Simulation summary

Compound	System	Functional	Remark	Core-level Mo 3d5/2 binding energy (from the Fermi level, calibrated to one measured line) [eV]	Core-level Mo 3d5/2 binding-energy shift (relative to the substrate's own line) [eV]	Initial-state part of the Mo 3d5/2 shift (relative to the substrate's own line) [eV]	Final-state (screening) part of the Mo 3d5/2 shift (relative to the substrate's own line) [eV]
pristine Mo(110)	surface Mo atom (bonded to 10 Mo, and to Br of the adsorbate; level with the adsorbate-free surface's top heavy atom; one of 2 alike) beside intact adsorbed HBr, adsorbed at a surface density of 0.89 × 10¹⁴ per cm²	r²SCAN ΔSCF on r²SCAN+rVV10 geometries	at best metastable, as a reacted form is lower	227.73	-0.17	-0.03	-0.14